Computed values

MnP-type MoAs(101) slab; RPBE (remark: on (101), nearest to Mo); barrier to splitting gaseous CO in RPBE: 1.82 eV; barrier to splitting adsorbed CO in RPBE: 3.20 eV; transition-state energy for splitting CO in RPBE: 1.82 eV; energy of CO's fragments side by side in RPBE: -0.87 eV